Calculated properties

| Formula | Symmetry | experiment | Method | net spin moment [μB/atom] |
|---|---|---|---|---|
| Ni | Fm-3m | saturation moment per atom 0.606 μB (at absolute zero) | DFT-PBEsol | 0.60 |